[DFT (PBEsol)] Ta₂CrCu intermetallic in P4/mmm: Debye temperature derived from elastic moduli = 252.0 K